First-principles data

## O penetration into Ru(101̄1), 4.5 O/nm² (3/cell), weakest-bound adatom, surface → subsurface (≤ 2.15 Å deep), most stable site of each, rest on the surface
rev-vdW-DF2 results
remark: not checked against measurements
overall barrier (without zero-point energy): 3.06 eV
zero-point correction to the barrier: 0.01 eV
rate prefactor (300 °C): 4.2e+12 s⁻¹